Calculated properties

With r2SCAN meta-GGA, we obtain for Heusler InTiPd2 a crystal density of 9.51 g/cm^3, an atomization energy per atom of 4.44 eV/atom and a Fermi-level density of states of 0.843 per eV per atom.
Calculations on RbPO3 (#63) with an optimally tuned hybrid (PBE-based) yield a tuned percentage of short-range HF exchange of 37.9 % and a spread of the WF selected for tuning of 1.05 Å².